Computed values

Compound; Space group; Case; Functional; Calculated smallest direct gap [eV]
RbCaCO3F; No. 187; -; HSE06; 6.138
GePb2Te3; No. 164; 6 GPa; PBEsol; 0.312